Calculated properties

We ran HSE06 on the orthorhombic Co3FeGe(010) surface (Cmcm) (14.1 Å film) (remark: doubtful: it includes the strain energy of another functional's geometry) and found that its surface energy is 2.53 J/m².